First-principles data

[HSE06] AlMgPd2 (space group #225): density of states within about 0.2 eV of the Fermi level = 0.307 states/eV per atom, mean Fermi velocity = 11.21 10⁵ m/s